In3AlP4 in Pm
functional: GGA-PBEsol
electron band mass: 0.10 m_0

ZnCd5Te6 (zinc cadmium telluride) in P31m
functional: r²SCAN
electron band mass: 0.10 m_0

Pb2SbBr in P3m1, +1.5% biaxial strain in the (0001) plane
functional: GGA-PBE
electron band mass: 0.37 m_0

W2Mo2Se7Te in P3m1, +3% biaxial strain in the (0001) plane
functional: PBE+D3(BJ)
electron band mass: 0.46 m_0

h-BN, -0.75% biaxial strain in the (0001) plane
functional: r²SCAN
electron band mass: 0.54 m_0

tetragonal PbTiO3 in P4mm, -1.2% biaxial strain in the (110) plane
functional: vdW-DF-cx
remark: doubtful
electron band mass: 0.97 m_0

ordered InSe0.25S0.75 in Pm
functional: WC
remark: doubtful: the k-points may have missed a band edge, or a crossing of bands
electron band mass: 0.31 m_0

AlGa3O6 in R3
functional: GGA-PBE
electron band mass: 0.26 m_0

Ta2O5 (tantalum oxide) in Pmmn, -1.5% biaxial strain in the (100) plane
functional: r²SCAN+D3(BJ)
electron band mass: 0.44 m_0

ordered Sc0.6In0.4N in I4/mmm, +2.25% uniaxial strain along [001]
functional: GGA-PBE
electron band mass: 0.30 m_0

γ-Si3N4 in Fd-3m
functional: DFT-LDA
electron band mass: 0.38 m_0
experimental value: Si3N4 (amorphous): electron mass 0.5 m_e (film, approximate value)

ScAl3O6 (scandium aluminum oxide) in Cm
functional: GGA-PBEsol
electron band mass: 0.39 m_0

Na2YAuCl6 (sodium yttrium gold chloride) in Fm-3m, at 2 GPa
functional: GGA-PBE
electron band mass: 0.41 m_0

alpha-PbO
functional: PBEsol+D3(BJ)
electron band mass: 0.32 m_0

ordered In0.8Al0.2P in Imm2, at 8 GPa
functional: GGA-PBEsol
remark: doubtful
electron band mass: 0.36 m_0

ordered Ga0.5Al0.5Sb in P3m1, +0.75% uniaxial strain along [11-20]
functional: GGA-PBEsol
remark: doubtful: the gap is so narrow that the bands may be inverted
electron band mass: 0.04 m_0

paratellurite (TeO2)
functional: GGA-PBEsol
electron band mass: 0.88 m_0

BaSr2O3 (barium strontium oxide) in P-3m1
functional: AM05
electron band mass: 0.53 m_0

ZrSiC2 in P63mc
functional: GGA-PBE
electron band mass: 0.48 m_0

Cd4HfSnO8 (cadmium hafnium tin oxide) in P2/m, at 7.5 GPa
functional: r²SCAN
electron band mass: 0.23 m_0

ZnSO4 in F-43m, at 4.5 GPa
functional: GGA-PBEsol
electron band mass: 0.52 m_0

ZrWO5 in C2, C2 order
functional: GGA-PBE
remark: doubtful
electron band mass: 0.48 m_0

wurtzite CdSe in P63mc
functional: GGA-PBEsol
electron band mass: 0.05 m_0
experimental value: electron mass 0.13 m_e (mean value)

ordered Cd0.8Zn0.2Te in Cm
functional: GGA-PBEsol
electron band mass: 0.06 m_0

HfSn3Se6S2, sheet, -1.5% biaxial strain in its plane
functional: GGA-PBEsol
remark: doubtful: the gap is so narrow that the bands may be inverted
electron band mass: 0.43 m_0

wurtzite ZnSe, +0.75% biaxial strain in the (0001) plane
functional: MS2
electron band mass: 0.12 m_0
experimental value: unstrained ZnSe (phase not stated): electron mass 0.145 m_e (single crystal, 1.5 K, polaron (cyclotron) mass, isotropic, cyclotron resonance)

CdZnCl2Br2 in Cm
functional: PBE+D3(BJ)
electron band mass: 0.31 m_0

RbGaSiO4 in P63
functional: GGA-PBE
electron band mass: 0.45 m_0

SnPtS2Se2, sheet, +1% uniaxial strain in its plane, at right angles to a shortest lattice vector
functional: GLLB-SC
electron band mass: 0.50 m_0

CdZnSSe in P3m1
functional: PBEsol+D3(BJ)
electron band mass: 0.10 m_0

LuCuNCl in P3m1
functional: GGA-PBEsol
electron band mass: 0.45 m_0

Rb2SBr3I3 in R3m, +1.5% shear strain between [0001] and [1-100]
functional: GLLB-SC
remark: doubtful
electron band mass: 0.29 m_0